Calculated properties

* wurtzite gallium nitride (P63mc, No. 186), Cr dopant on a Ga site: DD-RSH-CAM (remark: less sure for a partly filled d or f shell; this method missed its lab check) transition level ε(+/0) measured from the VBM 1.93 eV, transition level ε(+/0) measured down from the CBM 1.71 eV, transition level ε(0/-) measured from the VBM 3.25 eV, transition level ε(0/-) measured down from the CBM 0.38 eV
* gas-phase reaction Zr(OH)4 → Zr(OH)3 + OH: a collision-limit estimate on CCSD(T)//PBE0-D3(BJ) (remark: not checked against measurements) upper-limit estimate of log10(k_∞ / s⁻¹) at T = 200 °C -40.6, upper-limit estimate of log10(k_∞ / s⁻¹) at T = 300 °C -30.7, upper-limit estimate of log10(k_∞ / s⁻¹) at T = 400 °C -23.8
* a-InZnO (In:Zn = 2:1), interstitial H (charge -1; with two electrons trapped on metals): r2SCAN meta-GGA (remark: not checked against measurements; a learned potential made the glass; without the cell's charged background, about 0.2 eV higher per unit of positive charge; with the core hole its sign may differ; most sites may ionize in a larger cell; some sites aren't minima in HSE06; most sites include a lasting rearrangement of the glass; most sites are probably less stable than at charge +1) ΔBE(O 1s) (initial state, with defect minus without for the same atoms, mean over non-OH O at r ≤ 4 Å from the defect, 8-site average) -0.09 eV, initial-state O 1s core-electron binding energy shift (ΔCEBE) from the same atoms in the defect-free host, averaged over non-hydroxyl O within 4 Å of the defect, minimum of 8 sites sampled -0.19 eV, initial-state O 1s BE shift (avg. over non-OH O within 4 Å of the defect vs. same atoms without it, max. of 8 sites) 0.05 eV
* breakdown of CCHCHCHCH(C)O already adsorbed on ruthenium (10-11) into CHCHCHC* and CCHO*: r2SCAN+rVV10//rev-vdW-DF2 (remark: the same calculation in rev-vdW-DF2 missed its lab check) energy barrier for the surface reaction from the adsorbed initial state 0.43 eV
* wurtzite Al0.67Sc0.33N with Gd on 8.33% of the cation sites, stress-free, one quasi-random Al28Sc16Gd4N48 cell: r2SCAN+rVV10 mean net Bader charge of Al 2.49 e, mean net Bader charge of Sc 1.88 e, mean net Bader charge of Gd 1.85 e, mean net Bader charge of N -2.23 e
* amorphous multicomponent oxide with In, Ga and Zn cations in a mole ratio of 10:1:1, In atom (with a share of the trapped electrons; neighbours O at 2.03, 2.15, 2.16 and 2.29 Å; nearest metal In at 3.01 Å; 1.93 Å from the defect) at an O vacancy (charge 0; the missing O was bonded to 4 In; nearest metals In at 1.9 Å, In at 2.1 Å, In at 2.3 Å, In at 2.3 Å and In at 3.4 Å): HSE06 ΔSCF on r2SCAN geometries (remark: not checked against measurements; a learned potential made the glass) E_B(In 3d) − ⟨E_B(In 3d, defect-free film)⟩ -0.40 eV
* reaction NiCp(NO)* → Ni(cyclo[CCHCHCHCH])(NO)* + H* on Ni/Si-terminated NiSi(111): r2SCAN+rVV10//rev-vdW-DF2 (remark: the same calculation in rev-vdW-DF2 missed its lab check) energy barrier for the surface reaction from the adsorbed initial state 1.68 eV, apparent activation barrier, referenced to the gas-phase reactant -1.58 eV
* gas-phase dissociation ZnMe(OiPr) → Zn(OiPr) + CH3: PBE0-D3(BJ)//ωB97X-D3(BJ) (remark: not checked against measurements) BDE(0 K) 3.11 eV
* a-SiO2 with OH coverage of 4.1 nm⁻², Cl atom (in ClH2OSi; bonded to Si; accepting an H bond from O) of the adsorbed product of the step O-SiHCl2* + H2O → O-SiHCl(OH)* + HCl (earlier: SiHCl3 binds at O-H and loses Cl as HCl), 0.69 nm⁻² coverage: HSE06 ΔSCF on r2SCAN+rVV10 geometries (remark: its lab check passed, but had no case like this; one small patch, and a learned potential made the glass; the surface is metastable, as it has a lower form; the product may have lower forms) Cl 2p3/2 BE (vs. E_vac of the adsorbate-free surface, one-point calibration to experiment) 205.97 eV
* hydroxylated m-HfO2(-111) surface (OH coverage: 2.3 nm⁻² terminal, 2.3 nm⁻² bridging), band of the skeletal bend at C bonded to two C and N (mixed with the Hf-N stretch of NH bonded to C and Hf; skeletal bend at Hf bonded to N and six O; the 4th highest in wavenumber of 4 such; one mode per cell) at the reacting site after the step OH* + aniline → NHPh* + H2O, 1.3 nm² per periodic cell: r2SCAN+rVV10 (remark: such values missed their lab check in r2SCAN+rVV10; the product may have lower forms; less sure, as it couples to atoms that were held) ω_harm 364 1/cm, harmonic frequency with H replaced by D 350 1/cm
* amorphous multicomponent oxide with In, Ga and Zn cations in a mole ratio of 2:1:1, Zn atom (bonded to 4 O at 1.88 to 2.06 Å) (the lower in coupling of 2 such), defect-free quenched configuration #3: LAK on r2SCAN geometries (remark: such values missed their lab check; a learned potential made the glass) ⁶⁷Zn NQCC (C_Q) 20.4 MHz
* Si32C16O48H32 model of organosilicate glass (SiCOH) in which one bridge in four is CH2, one NO molecule, min.-energy site, 1 cell, d(center–nearest atom) = 2.3 Å in pristine glass, min. contact d(N···H) = 2.57 Å: PBE0-D3(BJ) on r2SCAN+rVV10 geometries (remark: not checked against measurements; the glass is a bond-switching model; the search can miss sites where the gas takes an electron or reacts) ΔE_sol (free gas → dissolved state, negative if exothermic) -0.24 eV
* gaseous SiHMe, name: hydrido(methyl)silicon: r2SCAN-D4//ωB97X-D3(BJ) (remark: this method's mean absolute error is over its lab check's limit) adiabatic electron affinity E_ea 0.96 eV
* diamond-cubic germanium, substitutional Cr impurity, overall spin moment 2 μB when the defect charge is 0, 3 μB when it is -1: HSE06 hybrid DFT (remark: may be a broken-symmetry spin state) offset ΔQ of the potential energy curve minima for charge states 0 and -1 3.60 amu^½ Å, maximum atomic displacement between charge states 0 and -1 0.18 Å
* the gas-phase reaction AlH2F → AlHF + H: a collision-limit estimate on PBE0-D3(BJ) (remark: not checked against measurements) upper-limit estimate of log10(k_∞ / s⁻¹) at T = 200 °C -19.9, upper-limit estimate of log10(k_∞ / s⁻¹) at T = 300 °C -13.4, upper-limit estimate of log10(k_∞ / s⁻¹) at T = 400 °C -8.9
* a-InZnO (In:Zn = 1:1), O atom (bonded to 2 In and 2 Zn; to 1 In and 2 Zn without the defect; 2.62 Å from the defect) at interstitial H (charge -1; as H on metal; nearest metals In at 1.8 Å, Zn at 2.3 Å, Zn at 2.6 Å, Zn at 2.7 Å and In at 3.2 Å): r2SCAN meta-GGA (remark: such values missed their lab check; a learned potential made the glass; usually not the lowest form at this charge) ¹⁷O quadrupole coupling C_Q (eQV_zz/h) 1.81 MHz, EFG tensor asymmetry 0.14